Calculations on monoclinic TiO2 [C2/m, #12] with DFT (r2SCAN) yield a weighted surface energy γ̄ (Wulff shape) of 0.37 J m⁻², a Wulff area fraction of the main facet family of 62 %, a flatness of the minimum-surface-energy crystal shape of 2.93, a particle elongation (Gibbs–Wulff construction) of 1.5, a sphericity (Wulff construction) of 0.68 and a ΔEf (5 nm particle) of -3.207 eV per atom. As measured, TiO2 (rutile, P42/mnm) has a mean surface energy of 2.2 J/m² (surface enthalpy).

With DFT (r2SCAN), we obtain for YMnB2 [Pnma] a maximum local magnetic moment of 2.96 Bohr magnetons, a spontaneous magnetization of 0.00 T, a magnitude of the spin polarisation of the Fermi-level density of states of 0.00 % and an energy gain of the FM state over the most stable alternative spin configuration of -17 meV per magnetic atom.